Simulation summary

We ran DFT-PBEsol on diffusion of the pair of substitutional Cu and a vacancy on Ti sites along the Σ5 (210)[001] symmetric tilt grain boundary in rock-salt TiN (remark: not checked against measurements) and found that its defect segregation energy with respect to bulk TiN (negative = bound) is -1.22 eV.